* Ag8 Al1 in No. 139, (001) surface, 6.1 Å film: r2SCAN (remark: doubtful: the k-mesh, or the interpolation on it, may be too coarse) density of states within about 0.2 eV of the Fermi energy 0.290 states/eV per atom
* Co1 Nb5 in No. 65, (100) surface, 9.1 Å film: r2SCAN density of states within about 0.2 eV of the Fermi energy 1.139 states/eV per atom
* EuPd3, (111) film, about 7 Å thick: HSE06 density of states within about 0.2 eV of the Fermi energy 0.365 states/eV per atom, electron spin polarization in an energy window around EF -8.03 %, largest atomic spin magnetic moment 6.942 μB
* Al3 Co1 in No. 136, (100) surface, 15.5 Å film: OFR2 density of states within about 0.2 eV of the Fermi energy 0.443 states/eV per atom
* LaC8 in P6/mmm, (10-11) surface, 9.5 Å film: HSEsol density of states within about 0.2 eV of the Fermi energy 0.192 states/eV per atom
* Ir1 Si2 Ti2 in No. 127, (100) surface, 6.1 Å film: N12 density of states within about 0.2 eV of the Fermi energy 0.719 states/eV per atom
* TiMoSn in I4/mmm, (110) surface, 4.4 Å film: PBEsol density of states within about 0.2 eV of the Fermi energy 1.210 states/eV per atom
* HfNi6Ge6 in P6/mmm, (10-11) surface, 3.8 Å film: vdW-DF-cx density of states within about 0.2 eV of the Fermi energy 1.043 states/eV per atom
* Ni2AuIn2 in P4/mbm: PBEsol density of states within about 0.2 eV of the Fermi energy 0.516 states/eV per atom, GH 37.56 GPa, E_Hill 102.8 GPa, second-order elastic constant C11 187.6 GPa, second-order elastic constant C12 117.9 GPa, second-order elastic constant C13 121.0 GPa
* S1 Sb2 Sc3 in No. 164, (11-20) surface, 7.8 Å film: LDA density of states within about 0.2 eV of the Fermi energy 0.461 states/eV per atom
* Ag1 Pd2 Zn6 in No. 189, (10-10) surface, 6.4 Å film: r²SCAN+SOC density of states within about 0.2 eV of the Fermi energy 0.384 states/eV per atom
* Ca1 Ir1 P1 in No. 198, (001) surface, 12.3 Å film: r2SCAN density of states within about 0.2 eV of the Fermi energy 0.469 states/eV per atom
* Mo6 Nb1 in No. 148: PBEsol density of states within about 0.2 eV of the Fermi energy 0.534 states/eV per atom, GH 118.9 GPa, E_Hill 310.5 GPa, second-order elastic constant C11 415.9 GPa, second-order elastic constant C12 179.1 GPa, second-order elastic constant C13 200.8 GPa
* Pd2 Si2 Y1, (100) surface slab, about 8 Å thick, with Pt for the outermost Pd: v2-sregTM density of states within about 0.2 eV of the Fermi energy 0.487 states/eV per atom
* Ti4Ru in R-3m, (11-20) surface, 8.8 Å film: r2SCAN density of states within about 0.2 eV of the Fermi energy 1.163 states/eV per atom
* InGa2Sn in P4/nmm, (100) surface, 7.4 Å film: HSE06 (remark: doubtful) density of states within about 0.2 eV of the Fermi energy 0.295 states/eV per atom
* Mo4 Nb1 in No. 69, (010) surface, 9.0 Å film: PBEsol density of states within about 0.2 eV of the Fermi energy 0.859 states/eV per atom
* Ag1 Rh2 Sn2, (100) surface slab, about 11 Å thick (on the ordered crystal's own axes), with Ir for the outermost Rh: HSE06 density of states within about 0.2 eV of the Fermi energy 0.386 states/eV per atom
* As1 Se3 Ti3 in No. 176, (10-10) surface, 8.5 Å film: PBEsol density of states within about 0.2 eV of the Fermi energy 0.702 states/eV per atom
* Ga2 Pd1 Ru1, (110) surface slab, about 9 Å thick, with Sn for the outermost Ga: HSE06 density of states within about 0.2 eV of the Fermi energy 0.302 states/eV per atom
* TiTaCu in P4/nmm, (100) surface, 6.4 Å film: HSE06 density of states within about 0.2 eV of the Fermi energy 0.639 states/eV per atom
* ordered Cd0.8Hg0.2O in No. 12, (100) surface, 9.6 Å film: r2SCAN density of states within about 0.2 eV of the Fermi energy 0.222 states/eV per atom
* Al1 O4 W1 in No. 14, (010) surface, 4.5 Å film: r2SCAN density of states within about 0.2 eV of the Fermi energy 0.176 states/eV per atom
* Fe4IrAl5 in P4/mmm, (110) surface, 4.1 Å film: HISS density of states within about 0.2 eV of the Fermi energy 0.178 states/eV per atom, largest atomic spin magnetic moment 3.177 μB
* In3 Rh2, (0001) surface slab, about 11 Å thick, with Ga for the outermost In: PBEsol density of states within about 0.2 eV of the Fermi energy 0.512 states/eV per atom
* TaIr2Ga, (100) film, about 8 Å thick ({110} on the underlying tetragonal axes), with In for the outermost Ga: PBEsol (remark: doubtful) density of states within about 0.2 eV of the Fermi energy 0.613 states/eV per atom
* O2 Sn1 V1 in No. 166, (11-20) surface, 4.6 Å film: HSE06 density of states within about 0.2 eV of the Fermi energy 0.151 states/eV per atom, electron spin polarization in an energy window around EF 57.63 %, largest atomic spin magnetic moment 1.699 μB
* Mo2 N4 Ti1 V1 in No. 156, (11-20) surface, 4.2 Å film: PBEsol density of states within about 0.2 eV of the Fermi energy 0.539 states/eV per atom
* Hf2CuSi4 in Cmcm, (001) surface, 9.1 Å film: PBEsol density of states within about 0.2 eV of the Fermi energy 0.449 states/eV per atom
* Co1 P1 Pd1 in No. 129, (100) surface, 3.6 Å film: LDA (remark: doubtful) density of states within about 0.2 eV of the Fermi energy 0.713 states/eV per atom
* Al1 V1 W1 in No. 156: r²SCAN-L density of states within about 0.2 eV of the Fermi energy 0.395 states/eV per atom, mean Fermi velocity ⟨vF⟩ 4.266 10⁵ m/s
* Pt in Fm-3m, (311) surface, 3.5 Å film: r²SCAN+SOC density of states within about 0.2 eV of the Fermi energy 1.580 states/eV per atom